Computed values

Within r²SCAN, a C–Ga defect pair (C_Si–Ga_Si) in low quartz (silica) (defect charge of -1) is found to have a Bader atomic charge at a single Si site (distance to defect centre: 3.9 Å) of 3.25 e, a Bader atomic charge at a single O site (distance to defect centre: 4.2 Å) of -1.63 e and a Bader atomic charge at a single Si site (distance to defect centre: 4.4 Å) of 3.24 e.